{"formula": "niobium solute at the Σ3[1-10](112) symmetrical tilt grain boundary in body-centered cubic molybdenum", "case": "A = 0.73 nm² per solute", "xc": "r2SCAN", "remark": "this method missed its lab check", "minimum segregation energy over all sites, relative to a substitutional site in bulk Mo (negative if bound) [eV]": 0.04}